Computed values

DFT-r2SCAN predicts that CaGaP2O8 (C2/m) has a formation energy of -2.5 eV atom⁻¹.

DFT (LDA) gives orthorhombic ordered Ba$_{0.5}$Ca$_{0.5}$HfO$_{3}$ (Amm2) (remark: doubtful: it includes the strain energy of another functional's geometry) a formation energy of -3.7 eV atom⁻¹.

DFT-r2SCAN gives LiAuBi2Se4 (P2/m) a formation energy of -0.5 eV atom⁻¹.

SevenNet-0 (machine-learned potential) predicts that orthorhombic FeMoB$_{2}$ (Amm2) has a formation energy of -0.5 eV atom⁻¹.

TM predicts that orthorhombic Zr$_{2}$Cr$_{2}$CN$_{3}$ (Imm2) (in the ferromagnetic phase) (remark: doubtful: it includes the strain energy of another functional's geometry) has a formation energy of -0.8 eV atom⁻¹.

DFT-PBEsol gives trigonal BaCrPO$_{6}$ (P312) a formation energy of -2.3 eV atom⁻¹.

DFT-r2SCAN predicts that trigonal MgZn$_{2}$Se$_{2}$Te (P3m1) has a formation energy of -0.9 eV atom⁻¹.

SevenNet-l3i5 (machine-learned potential) gives tetragonal La$_{2}$CoIn$_{8}$ (P4/mmm) a formation energy of -0.4 eV atom⁻¹.

DFT-r2SCAN predicts that monoclinic NiPtBi$_{2}$O$_{8}$ (P2/m) (remark: doubtful: it includes the strain energy of another functional's geometry) has a formation energy of -0.9 eV atom⁻¹.

DFT-r2SCAN predicts that orthorhombic ordered Sn$_{2.5}$Si$_{1.5}$C (Imm2) has a formation energy of 0.8 eV atom⁻¹.

RPA@r²SCAN gives hexagonal Mn$_{2}$N (P6$_{3}$/mmc) a formation energy of -0.3 eV atom⁻¹.

DFT (LDA) predicts that rhombohedral ordered Cd$_{0.2}$Hg$_{0.4}$Zn$_{0.4}$Te (R3m) (remark: doubtful: it includes the strain energy of another functional's geometry) has a formation energy of -0.1 eV atom⁻¹.